Simulation summary

F-terminated m-HfO2(-111) (18.3 F nm⁻²), surface Hf atom (bonded to 4 F and 4 O; 2.2 Å below the adsorbate-free surface's top heavy atom) beside intact adsorbed SiHMe3, coverage 0.76 × 10¹⁴ cm⁻² by r2SCAN ΔSCF on r2SCAN+rVV10 geometries (remark: its lab check passed, but had no case like this; the surface is metastable, as it has a lower form; a bond of the surface opens; less sure for a transition metal in a compound) → core-level Hf 4f7/2 binding-energy shift (relative to the substrate's own line) 0.99 eV, initial-state part of the Hf 4f7/2 shift (relative to the substrate's own line) 0.68 eV, final-state (screening) part of the Hf 4f7/2 shift (relative to the substrate's own line) 0.31 eV